First-principles data

According to HSE06-D3(BJ), the band of the Si-O stretch of OH bonded to Si (one mode per cell) at the reacting site before the step O-H* + SiMe3(NMe2) → O-SiMe3* + HNMe2 on α-quartz SiO2(10-10) slab with vicinal silanols at 7.6 per nm² (slab model with a cell area of 1.3 nm²) (remark: not checked against measurements; less sure, as it couples to atoms that were held) has a surface-normal component of the infrared intensity per cell of 47 km/mol.